With B2GP-PLYP-D3(BJ)//ωB97X-D3(BJ), we obtain for the gas-phase dissociative ionization e⁻ + InMe2(OCH2CF3) → InMe(OCH2CF3) + CH3⁺ + 2 e⁻ (remark: not checked against measurements) a thermochemical threshold at 0 K of 12.39 eV.
With PBEsol, we obtain for wz-Al0.75Sc0.25N with a cation-site Y concentration of 16.7% ((0001) film at +3% biaxial strain, one quasi-random Al28Sc12Y8N48 cell) (remark: the same calculation in r2SCAN+rVV10 missed its lab check) an optical dielectric constant normal to the c-axis of 5.80 and a high-frequency dielectric constant parallel to the c axis of 6.18.
Calculations on the reaction BH3* + Cl* → BH2* + HCl* on Mo(321) with harmonic transition-state theory on r2SCAN+rVV10//rev-vdW-DF2 (remark: the same calculation in rev-vdW-DF2 missed its lab check on barriers; the barrier may be too low, as DFT didn't follow the whole path) yield a log10 of the forward rate constant in site⁻¹ s⁻¹ at 200 °C and unit coverages of -18.1, a log10 of the forward rate constant in site⁻¹ s⁻¹ at 300 °C and unit coverages of -12.3, a log10 of the forward rate constant in site⁻¹ s⁻¹ at 400 °C and unit coverages of -8.2 and a log10 of the backward rate constant in site⁻¹ s⁻¹ at 300 °C and unit coverages of 6.5.
Calculations on the gas-phase dissociation Ru(CO)4(SMe2) → Ru(CO)4 + Me2S with PBE0-D3(BJ)//ωB97X-D3(BJ) (remark: not checked against measurements) yield a bond strength (BDE, 0 K) of 1.14 eV.